DFT results

DFT-r2SCAN predicts that NiSi (space group C2/m) has a ρλ along the worst axis of 13.4 ×10⁻¹⁶ Ω m².
DFT-r2SCAN gives orthorhombic YTiS$_3$ (space group Pnma) a ρλ along the worst axis of 210 ×10⁻¹⁶ Ω m² and a spin polarization P of the electric current of 100 %.
DFT-r2SCAN gives orthorhombic HfNiSi$_3$ (space group Cmmm) a ρλ along the worst axis of 51.6 ×10⁻¹⁶ Ω m².
DFT-r2SCAN predicts that monoclinic Ag$_4$SeF (space group P2$_1$/m) has a ρλ along the worst axis of 77.3 ×10⁻¹⁶ Ω m².
DFT-r2SCAN predicts that tetragonal Mg$_8$NiIn$_5$ (space group I$\bar{4}$) has a ρλ along the worst axis of 24.1 ×10⁻¹⁶ Ω m².
DFT-r2SCAN gives monoclinic CrNi$_6$Pt$_2$ (space group C2/m) a ρλ along the worst axis of 15.9 ×10⁻¹⁶ Ω m² and a spin polarization P of the electric current of 9 %.
r²SCAN+rVV10 predicts that monoclinic Au$_3$Bi$_2$Sb$_2$ (space group C2/m) has a ρλ along the worst axis of 23.4 ×10⁻¹⁶ Ω m².
DFT-r2SCAN predicts that tetragonal Li$_4$CuZnGa$_2$ (space group P$\bar{4}$m2) has a ρλ along the worst axis of 10.8 ×10⁻¹⁶ Ω m².
DFT-r2SCAN predicts that orthorhombic CaLaPt (space group Amm2) has a ρλ along the worst axis of 33.6 ×10⁻¹⁶ Ω m².
r²SCAN+rVV10 gives tetragonal LaYBi (space group I4/mmm) a ρλ along the worst axis of 49.3 ×10⁻¹⁶ Ω m² and a spin polarization P of the electric current of 8 %.
DFT-r2SCAN predicts that monoclinic YRhGe$_3$ (space group P2/m) has a ρλ along the worst axis of 27.9 ×10⁻¹⁶ Ω m².
DFT-r2SCAN predicts that trigonal CaMgAu$_2$Ga$_2$ (space group P$\bar{3}$m1) has a ρλ along the worst axis of 27.5 ×10⁻¹⁶ Ω m².